First-principles data

compound; symmetry; functional; result
RbScTa2O7; I-4m2, No. 119; r²SCAN; enthalpy of formation -3.14 eV/atom
Cs4Sn3Br12; P4/m; r2SCAN+rVV10; magnetic moment 0.00 μ_B/atom
Eu4As2O; I4/mmm, No. 139; r²SCAN; "shear modulus 35.2 GPa; Young modulus 87 GPa"
Sr(BrO3)2; Cc, No. 9; r²SCAN; magnetic moment 0.00 μ_B/atom
FeCo2As; Fm-3m, No. 225; r²SCAN; "max. atomic moment 3.17 Bohr magnetons; magnetisation μ0M 1.60 T; modulus of the electron spin polarization P(EF) 72 %; magnetic energy difference ΔE = E_other − EFM (lowest-energy other order) 132.2 meV per magnetic atom"
CuPO3; R3; GGA-PBE; enthalpy of formation -1.53 eV/atom
Ga3CrTe5; P3m1, No. 156; r2SCAN+rVV10; calculated minimum vertical gap between the valence and conduction bands 0.76 eV
ordered Cs0.5Rb0.5O; C2221, No. 20; r²SCAN; enthalpy of formation -1.12 eV/atom
EuAl2H8; I4/m, No. 87; r²SCAN; enthalpy of formation -0.20 eV/atom
Hf6Re; P63/mmc, No. 194; r²SCAN; magnetic moment 0.00 μ_B/atom
NaInS2; P2; r²SCAN; "D_calc 4.02 g/cc; formation energy with respect to competing phases 41 meV/atom; cohesive energy 3.41 eV/atom"
CsZn2InF6; Fm-3m, No. 225; r²SCAN; atomic volume 14.5 Å³ per atom
Li2MnVO4; P2/m, No. 10; r2SCAN+U; atomic volume 9.3 Å³ per atom
V6Ge2C; P-62m, No. 189; r²SCAN; enthalpy of formation -0.43 eV/atom
NiMnI2; R3m; r²SCAN; "D_calc 5.20 g/cc; formation energy with respect to competing phases 299 meV/atom; cohesive energy 2.92 eV/atom"
CrBrCl; Cm, No. 8; r2SCAN+rVV10; "max. atomic moment 3.42 Bohr magnetons; magnetisation μ0M 0.00 T; magnetic energy difference ΔE = E_other − EFM (lowest-energy other order) -20.9 meV per magnetic atom"